Calculated properties

Q: What does LAK on r²SCAN geometries give for an O atom (neighbours Ga at 1.85 Å (which has 4 O), Zn at 2.02 Å (4 O), In at 2.23 Å (5 O); 2.41 Å from the defect) at an O vacancy (charge +1; the missing O was bonded to 1 In, 2 Ga and 1 Zn; nearest metals Ga at 1.7 Å, Zn at 1.9 Å, In at 2.5 Å, Ga at 2.7 Å and Ga at 3.0 Å) in a-InGaZnO (In:Ga:Zn = 1:3:6) (remark: a learned potential made the glass; it may ionize in a larger cell; this form is never the stable one in HSE06)?
A: The net s spin on the atom (in its PAW sphere) is 0.006 electrons and the net p spin on the atom (in its PAW sphere) is 0.022 electrons.

Task: estimate the r²SCAN result for an H atom (neighbours In at 1.78 Å (which has 3 O); nearest O at 2.73 and 2.77 Å) at an O vacancy holding one H (charge 0; as H on metal; the missing O was bonded to 4 In; nearest metals In at 2.1 Å, In at 2.2 Å, In at 2.6 Å, In at 2.7 Å and Ga at 3.6 Å) in amorphous InGaZnO4 with a low mass density of 5.53 g cm⁻³ (remark: a learned potential made the glass; this form is never the stable one in HSE06).
Answer: net s spin on the atom (in its PAW sphere) 0.018 electrons

Q: What does HSE06 on r²SCAN geometries give for an In atom (neighbours O at 2.06, 2.07, 2.09, 2.15 and 2.19 Å; nearest metal In at 3.08 Å; 4.14 Å from the defect) at an O vacancy holding one H (charge 0; as H on metal; the missing O was bonded to 1 In, 1 Ga and 1 Zn; nearest metals Zn at 2.0 Å, Ga at 2.2 Å, In at 2.2 Å, Ga at 3.0 Å and Zn at 3.5 Å) in a-InGaZnO (In:Ga:Zn = 2:1:1) (remark: a learned potential made the glass; the structure isn't a minimum in HSE06; it may ionize in a larger cell; this form is never the stable one in HSE06)?
A: The net s spin on the atom (in its PAW sphere) is 0.002 electrons, the net p spin on the atom (in its PAW sphere) is 0.002 electrons and the net d spin on the atom (in its PAW sphere) is 0.001 electrons.

Q: What does LAK on r²SCAN geometries give for an O atom (neighbours Ga at 1.86 Å (which has 4 O), Ga at 1.87 Å (3 O), Ga at 1.91 Å (4 O); 3.36 Å from the defect) at an O vacancy holding one H (charge 0; as H on metal; the missing O was bonded to 3 Ga; nearest metals Ga at 1.7 Å, Ga at 2.0 Å, Ga at 2.2 Å, Ga at 3.0 Å and Ga at 3.4 Å) in a-Ga2O3 (remark: a learned potential made the glass; this form is never the stable one in HSE06)?
A: The net s spin on the atom (in its PAW sphere) is 0.008 electrons and the net p spin on the atom (in its PAW sphere) is 0.063 electrons.

Task: estimate the LAK on r²SCAN geometries result for an O atom (neighbours Zn at 1.98 Å (which has 5 O), Zn at 2.02 Å (4 O), Zn at 2.02 Å (4 O), In at 2.16 Å (5 O); 2.42 Å from the defect) at interstitial H (charge 0; as H on metal; nearest metals Zn at 1.7 Å, In at 2.1 Å, In at 2.4 Å, In at 3.0 Å and In at 3.3 Å) in a-In-Zn-O (cation ratio In:Zn = 1:1) (remark: a learned potential made the glass; the structure isn't a minimum in HSE06; this form is never the stable one in HSE06).
Answer: net s spin on the atom (in its PAW sphere) 0.004 electrons and net p spin on the atom (in its PAW sphere) 0.142 electrons

Q: What does LAK on r²SCAN geometries give for an In atom (neighbours O at 2.02, 2.11, 2.12 and 2.18 Å; nearest metal Ga at 3.12 Å; 2.41 Å from the defect) at an O vacancy (charge +1; the missing O was bonded to 3 In; nearest metals In at 2.1 Å, In at 2.3 Å, In at 2.4 Å, In at 2.8 Å and Ga at 3.7 Å) in a-In-Ga-O (cation ratio In:Ga = 3:1) (remark: a learned potential made the glass; it may ionize in a larger cell; this form is never the stable one in HSE06)?
A: The net s spin on the atom (in its PAW sphere) is 0.012 electrons, the net p spin on the atom (in its PAW sphere) is 0.006 electrons and the net d spin on the atom (in its PAW sphere) is 0.004 electrons.

Task: estimate the LAK on r²SCAN geometries result for an O atom (neighbours Zn at 1.97 Å (which has 3 O), Zn at 1.99 Å (4 O), In at 2.18 Å (6 O), In at 2.26 Å (6 O); 3.05 Å from the defect) at an O vacancy (charge +1; the missing O was bonded to 3 In and 1 Zn; nearest metals Zn at 1.7 Å, In at 2.1 Å, In at 2.4 Å, In at 2.7 Å and In at 3.4 Å) in amorphous In-Ga-Zn oxide (In:Ga:Zn = 3:1:2) (remark: a learned potential made the glass; it may ionize in a larger cell; this form is never the stable one in HSE06).
Answer: net s spin on the atom (in its PAW sphere) 0.007 electrons and net p spin on the atom (in its PAW sphere) 0.049 electrons

Task: estimate the HSE06 on r²SCAN geometries result for a Ga atom (neighbours O at 1.81, 1.81, 1.84 and 1.92 Å; nearest metal Zn at 2.90 Å; 3.27 Å from the defect) at an O vacancy (charge +1; the missing O was bonded to 1 Ga and 2 Zn; nearest metals Ga at 1.6 Å, Zn at 1.6 Å, Zn at 2.5 Å, Ga at 3.3 Å and Ga at 3.3 Å) in a-Ga-Zn-O (cation ratio Ga:Zn = 1:1) (remark: a learned potential made the glass; this form is never the stable one in HSE06).
Answer: net s spin on the atom (in its PAW sphere) 0.002 electrons, net p spin on the atom (in its PAW sphere) 0.002 electrons and net d spin on the atom (in its PAW sphere) 0.002 electrons